[r2SCAN+rVV10] In₄Ga₄As₆SbP in Pm (remark: doubtful: it includes the strain energy of another functional's geometry): mixing energy relative to In₂Ga₂As₃Sb and In₂Ga₂As₃P in the R3m structure = 3.606 meV atom⁻¹